{"formula": "otherwise H-covered Si(110)", "case": "band of the antisymmetric Si-H stretch of SiH3 bonded to Si (one mode per cell) at the reacting site after the step Si2H6(g) → Si2H5* + H* (at two bonded surface atoms (bare Si and bare Ge)), 1.3 nm² cell", "xc": "GGA-PBEsol", "remark": "not checked against measurements; the product may have lower forms", "infrared intensity per cell for polarization perpendicular to the surface [km/mol]": 0.5}
{"formula": "alpha-cristobalite SiO₂ (101) surface carrying 4.9 × 10¹⁴ single silanols/cm²", "case": "band of the bend of OH bonded to Hf and Si (one mode per cell) at the reacting site before the step O-HfI3* + NH3 → O-HfI2(NH2)* + HI (earlier: HfI4 binds at O-H and loses I as HI), cell covering 1.6 square nanometres", "xc": "GGA-PBEsol", "remark": "not checked against measurements", "infrared intensity per cell for polarization perpendicular to the surface [km/mol]": 75}
{"formula": "uncovered (110) face of molybdenum", "case": "band of the C-C stretch of C bonded to two C and two Mo (mixed with the bend of CH bonded to two C and two Mo; C-C stretch of CH bonded to two C and Mo; one mode per cell) at the reacting site after the step C5H5* → C5H4* + H* (earlier: Cp is adsorbed alone), cell covering 1.1 square nanometres", "xc": "r2SCAN+rVV10", "remark": "not checked against measurements; the product may have lower forms", "infrared intensity per cell for polarization perpendicular to the surface [km/mol]": 0.0}
{"formula": "uncovered (0001) face of ruthenium", "case": "band of the symmetric stretch of H bonded to Ru and Si (mixed with the antisymmetric stretch of H bonded to Ru and Si; 2 modes per cell) at the reacting site after the step SiH3(NiPr2) → SiH3* + NiPr2*, cell covering 1.0 square nanometres", "xc": "GGA-PBEsol", "remark": "not checked against measurements; the product may have lower forms", "infrared intensity per cell for polarization perpendicular to the surface [km/mol]": 7.0}
{"formula": "hydroxylated monoclinic HfO2(001), with 7.6 bridging OH per nm²", "case": "band of the bend of OH bonded to two Hf (the highest in wavenumber of 4 such; one mode per cell) at the reacting site after the step O-H* + HfCl4 → O-HfCl3* + HCl, 1.1 nm² cell", "xc": "GGA-PBEsol", "remark": "not checked against measurements; the product may have lower forms", "infrared intensity per cell for polarization perpendicular to the surface [km/mol]": 0.1}
{"formula": "hydroxylated α-Al₂O₃(0001) (15.3 bridging OH/nm²)", "case": "band of the bend of OH bonded to two Al (the higher in wavenumber of 2 such; one mode per cell) at the reacting site after the step O-H* + Ru(EtCp)2 → O-Ru(EtCp)* + EtCpH, cell covering 1.4 square nanometres", "xc": "rev-vdW-DF2", "remark": "not checked against measurements; the product may have lower forms; less sure, as it couples to atoms that were held", "infrared intensity per cell for polarization perpendicular to the surface [km/mol]": 2.6}
{"formula": "bare Ir(111)", "case": "band of the antisymmetric C-H stretch of CH2 bonded to two C (2 modes per cell) at the reacting site after the step Ru(EtCp)2 → C14H17Ru* + H* (Ru(EtCp)2 dissociates at a C-H bond of an ethyl's CH3), 1.0 nm² cell", "xc": "rev-vdW-DF2", "remark": "not checked against measurements; the product may have lower forms", "infrared intensity per cell for polarization perpendicular to the surface [km/mol]": 2.8}
{"formula": "a-InGaZnO₄ (6.9 OH/nm²)", "case": "band of the bend of OH bonded to two Zn (the lower in wavenumber of 2 such; one mode per cell) at the reacting site after the step O-H* + O-AlCl2* → (O)2AlCl* + HCl (earlier: AlCl3 monomer binds at O-H and loses Cl as HCl), cell covering 1.2 square nanometres", "xc": "r2SCAN+rVV10", "remark": "not checked against measurements; one small patch, and a learned potential made the glass; other bonds also changed, which the equation doesn't show; the product may have lower forms", "infrared intensity per cell for polarization perpendicular to the surface [km/mol]": 0.4}
{"formula": "(0001)-oriented β-Si₃N₄ with 6.0 NH₂ and 6.0 NH surface species per nm²", "case": "band of the antisymmetric C-H stretch of CH3 bonded to C (2 modes per cell) at the reacting site after the step N-Hf(NH2)(NEtMe)2* + NH3 → N-Hf(NH2)2(NEtMe)* + HNEtMe (earlier: Hf(NEtMe)4 binds at N-H and loses NEtMe as HNEtMe, then NH3 replaces the grafted group's NEtMe with NH2, releasing HNEtMe), cell covering 1.5 square nanometres", "xc": "GGA-PBEsol", "remark": "not checked against measurements; the product may have lower forms; rough, from few k-points", "infrared intensity per cell, sum of the two in-plane polarizations [km/mol]": 26}
{"formula": "bare β-Ga2O3(010)", "case": "band of the umbrella of CH3 bonded to Si (3 modes per cell) at the reacting site after the step SiMe3(NMe2) → SiMe3* + NMe2*, 1.4 nm² cell", "xc": "r2SCAN+rVV10", "remark": "not checked against measurements; the product may have lower forms", "infrared intensity per cell for polarization perpendicular to the surface [km/mol]": 15}